First-principles data

compound, space group, method, result
Rb3Mn2PdCl9, P-3m1, hybrid DFT (HSE06), calculated min. direct gap 2.26 eV
intermetallic TaVMo6, "Cmmm, no. 65", DFT (r2SCAN), interband part of Im ε(ω) at a photon energy of 0.5 eV 50; interband part of Im ε(ω) at a photon energy of 0.75 eV 29; interband part of Im ε(ω) at a photon energy of 1 eV 35; interband part of Im ε(ω) at a photon energy of 1.25 eV 37; interband part of Im ε(ω) at a photon energy of 1.5 eV 33; interband part of Im ε(ω) at a photon energy of 2 eV 27